DFT results

W5TaN6 (P3m1) by DFT-PBEsol (remark: doubtful) => phonon resistivity ρ_ph perpendicular to c at room temperature 118.3 uOhm cm, phonon-induced electrical resistivity in the c direction at room temperature 173.2 uOhm cm, e-ph coupling constant 1.972, mean free path of electrons at room temperature 0.948 nm
BaLaZn2Sn2 (P-3m1), on the lattice of BaSrZn2Sn2 by DFT-PBEsol => phonon resistivity ρ_ph perpendicular to c at room temperature 70.98 uOhm cm, phonon-induced electrical resistivity in the c direction at room temperature 1008 uOhm cm, e-ph coupling constant 0.428, mean free path of electrons at room temperature 3.499 nm
Ta4WV (P4/mmm) by DFT (r2SCAN) => phonon resistivity ρ_ph perpendicular to c at room temperature 16.36 uOhm cm, phonon-induced electrical resistivity in the c direction at room temperature 33.42 uOhm cm, e-ph coupling constant 0.810, mean free path of electrons at room temperature 3.625 nm
AgIr2Sn2 (P-3m1) by DFT (r2SCAN) => phonon resistivity ρ_ph perpendicular to c at room temperature 11.32 uOhm cm, phonon-induced electrical resistivity in the c direction at room temperature 26.35 uOhm cm, e-ph coupling constant 0.435, mean free path of electrons at room temperature 8.696 nm
W3VGeSi7 (P4mm) by DFT (r2SCAN) => phonon resistivity ρ_ph perpendicular to c at room temperature 19.48 uOhm cm, phonon-induced electrical resistivity in the c direction at room temperature 49.82 uOhm cm, e-ph coupling constant 0.191, mean free path of electrons at room temperature 15.93 nm
SrPdNiZn (R3m) by DFT (r2SCAN) (remark: doubtful) => phonon resistivity ρ_ph perpendicular to c at room temperature 12.71 uOhm cm, phonon-induced electrical resistivity in the c direction at room temperature 47.84 uOhm cm, e-ph coupling constant 0.302, mean free path of electrons at room temperature 8.543 nm
AuAs (P-3m1) by DFT (r2SCAN) => phonon resistivity ρ_ph perpendicular to c at room temperature 12.09 uOhm cm, phonon-induced electrical resistivity in the c direction at room temperature 20.04 uOhm cm, e-ph coupling constant 0.471, mean free path of electrons at room temperature 9.585 nm
Y3PtAl3Sn2 (P-62m), on the lattice of Y3CoAl3Sn2 by DFT (r2SCAN) => phonon resistivity ρ_ph perpendicular to c at room temperature 49.44 uOhm cm, phonon-induced electrical resistivity in the c direction at room temperature 76.90 uOhm cm, e-ph coupling constant 0.645, mean free path of electrons at room temperature 5.056 nm
CaPdLiZn (R3m) by DFT (r2SCAN) => phonon resistivity ρ_ph perpendicular to c at room temperature 18.73 uOhm cm, phonon-induced electrical resistivity in the c direction at room temperature 32.80 uOhm cm, e-ph coupling constant 0.598, mean free path of electrons at room temperature 5.774 nm
ordered Ba0.75Ca0.25 (P4/mmm), on the lattice of Ba3Sr by DFT-PBEsol (remark: doubtful) => phonon resistivity ρ_ph perpendicular to c at room temperature 86.58 uOhm cm, phonon-induced electrical resistivity in the c direction at room temperature 101.5 uOhm cm, e-ph coupling constant 0.410, mean free path of electrons at room temperature 4.398 nm
LaAg2Al3 (P6/mmm) by DFT (r2SCAN) => phonon resistivity ρ_ph perpendicular to c at room temperature 17.13 uOhm cm, phonon-induced electrical resistivity in the c direction at room temperature 17.90 uOhm cm, e-ph coupling constant 0.303, mean free path of electrons at room temperature 11.73 nm
HfTiInN (P-3m1) by DFT (r2SCAN) => phonon resistivity ρ_ph perpendicular to c at room temperature 28.16 uOhm cm, phonon-induced electrical resistivity in the c direction at room temperature 75.33 uOhm cm, e-ph coupling constant 0.375, mean free path of electrons at room temperature 7.145 nm
Hf2BSe (P63/mmc), on the lattice of Hf2CSe by DFT-PBEsol => phonon resistivity ρ_ph perpendicular to c at room temperature 20.53 uOhm cm, phonon-induced electrical resistivity in the c direction at room temperature 39.61 uOhm cm, e-ph coupling constant 0.387, mean free path of electrons at room temperature 6.068 nm
ZrNbCSn (P-3m1) by DFT (r2SCAN) => phonon resistivity ρ_ph perpendicular to c at room temperature 17.89 uOhm cm, phonon-induced electrical resistivity in the c direction at room temperature 74.10 uOhm cm, e-ph coupling constant 0.481, mean free path of electrons at room temperature 7.219 nm
BaCaCu (I4mm) by DFT (r2SCAN) => phonon resistivity ρ_ph perpendicular to c at room temperature 41.07 uOhm cm, phonon-induced electrical resistivity in the c direction at room temperature 41.08 uOhm cm, e-ph coupling constant 0.459, mean free path of electrons at room temperature 5.022 nm
AgPd (I4_1/amd) by DFT (r2SCAN) => phonon resistivity ρ_ph perpendicular to c at room temperature 2.681 uOhm cm, phonon-induced electrical resistivity in the c direction at room temperature 3.688 uOhm cm, e-ph coupling constant 0.058, mean free path of electrons at room temperature 65.91 nm